Calculated properties

r2SCAN meta-GGA run on Th4N3 (I4/mmm, #139), neutral vacant N site (Va(N)), nitrogen chemical potential at its upper limit finished: ΔEf = 3.69 eV
r2SCAN meta-GGA run on ZnK2GeO4 (Pca2_1, #29), (100) surface finished: γ_surf = 0.74 J/m^2
HSE06 hybrid DFT run on VMnO3-II finished: largest atomic magnetic moment = 4.16 μB, saturation magnetisation μ_0M_s = 0.00 T, E(lowest non-FM order) − E(FM) = -20 meV per magnetic atom
r2SCAN+U run on Ca3PbFe12Ti16O48 (R3) finished: volumetric mass density = 5.00 g cm⁻³, energy relative to competing phases = 32 meV atom⁻¹
r2SCAN meta-GGA run on Cu4ZrGdSi4 (P4/mmm, #123), S interstitial (S(i)) finished: single-atom sulfur binding energy in the host = -2.35 eV, relaxation volume Ω_rel of an interstitial sulfur atom = 25.4 Å3, change in total cell magnetisation on addition of one sulfur atom = 0.00 μB
HSE06 hybrid DFT run on AuLaO2 (R-3m, #166) finished: calculated band gap Eg = 3.72 eV
r2SCAN meta-GGA run on GaAl2Te3 (C2/m), neutral Al vacancy, Al-rich finished: ΔEf = 2.10 eV
r2SCAN+rVV10, against HSE06's band edges run on RbScSe2 (R-3m), As on Se's site finished: min(ET − EV, EC − ET) for the deepest defect level = 0.74 eV, acceptor ionisation energy (EA − EV) = 0.74 eV
r2SCAN+rVV10 run on LiAl2Te3I (Cm), (001) surface (remark: may be polar) finished: γ_surf = 0.36 J/m^2
r2SCAN meta-GGA run on Ti2CaBaO6 (Amm2, #38), (010) surface finished: γ_surf = 1.11 J/m^2
an estimate of Ce³⁺'s light (r2SCAN+U ΔSCF and a learned potential's force constants, scaled to measurement) run on Ca2MgO3 (P-3m1) finished: predicted energy of the 5d–4f luminescence of Ce³⁺ = 2.14 eV
r2SCAN meta-GGA run on Sn2GaCo3 (P6/mmm, #191) finished: total magnetic moment per atom = 0.00 Bohr magnetons per atom